First-principles data

We ran r²SCAN+rVV10 on the etch step (*O)SiF3 + HCl(g) → *OH + SiClF3(g) (HCl breaking the last Si-O back bond; once the site has reacted with 2 HF; the site also has a dative bond to *NH2) on amorphous Si2N2O with 1.7 NH2, 3.4 OH and 3.4 NH per nm² (at the Si that starts bonded to F at 1.64, F at 1.64, F at 1.67, N at 1.75 and O at 1.77 Å, whose 1.77 Å bond breaks, 1.18 nm² cell) (remark: its edge-sharing tetrahedra may be unusually reactive; one patch of a glass that a learned potential made; one site of one small amorphous model; the reference surface relaxed to a lower form; the surface is metastable, as it has a lower form) and found that its length of the new O-H bond in the product is 0.99 Å.